First-principles data

1. amorphous multicomponent oxide with In, Ga and Zn cations in a mole ratio of 5:1:6, O atom (neighbours In at 2.07 Å (which has 5 O), In at 2.07 Å (5 O), In at 2.12 Å (5 O); 2.74 Å from the defect) at an O vacancy (charge +2; the missing O was bonded to 1 In, 1 Ga and 1 Zn; nearest metals Zn at 2.4 Å, Ga at 2.7 Å, In at 2.8 Å, Zn at 3.2 Å and Zn at 3.3 Å): r2SCAN with half a core hole (remark: such values missed their lab check; a learned potential made the glass) chemical shift of the O K absorption edge onset vs. the same atom with the defect absent -0.12 eV, O K-edge absorption centroid shift relative to the same atom without the defect 0.20 eV
2. amorphous multicomponent oxide with In, Ga and Zn cations in a mole ratio of 5:1:3, O atom (neighbours Zn at 1.97 Å (which has 4 O), In at 2.13 Å (5 O), In at 2.22 Å (4 O), In at 2.35 Å (6 O); 2.66 Å from the defect) at an O vacancy (charge 0; the missing O was bonded to 3 In and 1 Ga; nearest metals In at 2.0 Å, In at 2.1 Å, In at 2.3 Å, Ga at 2.6 Å and In at 3.5 Å): LAK with a full core hole on r2SCAN geometries (remark: such values missed their lab check; a learned potential made the glass; it may ionize in a larger cell) chemical shift of the O K absorption edge onset vs. the same atom with the defect absent -0.55 eV, O K-edge absorption centroid shift relative to the same atom without the defect -0.34 eV
3. amorphous In-Ga-Zn oxide (In:Ga:Zn = 1:1:2), hydroxyl's O at interstitial H (charge +1): r2SCAN with a full core hole (remark: such values missed their lab check; a learned potential made the glass; some sites include a lasting rearrangement of the glass) ΔE_onset at the O K absorption edge (same atom, with defect minus without), mean over the 3 sites with 1 Ga + 1 Zn coordination 1.77 eV, ΔE_onset at the O K absorption edge (same atom, with defect minus without), mean over the 4 sites with 2 In + 1 Zn coordination 1.90 eV, ΔE_onset at the O K absorption edge (same atom, with defect minus without), mean over the 3 sites with 1 In + 2 Zn coordination 1.97 eV, shift of the intensity-weighted mean energy of the oxygen K-edge absorption from the same atom's defect-free value, averaged across 16 sites 0.89 eV, shift of the intensity-weighted mean energy of the oxygen K-edge absorption from the same atom's defect-free value, minimum over 16 sites 0.33 eV, shift in the centre of gravity of the O K-edge absorption with respect to the same atom in the absence of the defect, maximum across 16 sites 1.24 eV
4. Ga₂O₃ with an amorphous structure, O atom (neighbours Ga at 1.84 Å (which has 4 O), Ga at 1.96 Å (5 O), Ga at 2.04 Å (4 O); 2.48 Å from the defect) at an O vacancy (charge 0; the missing O was bonded to 3 Ga; nearest metals Ga at 1.4 Å, Ga at 1.6 Å, Ga at 2.1 Å, Ga at 3.0 Å and Ga at 3.4 Å): LAK with a full core hole on r2SCAN geometries (remark: such values missed their lab check; a learned potential made the glass) chemical shift of the O K absorption edge onset vs. the same atom with the defect absent -0.51 eV, O K-edge absorption centroid shift relative to the same atom without the defect -0.28 eV